First-principles data

(11-20)-oriented ordered Sn₀.₅Ge₀.₂₅Si₀.₂₅ surface in #160, 6.4-Å-thick slab passivated with hydrogen / PBE+D3 / ionization potential (IP) 4.45 eV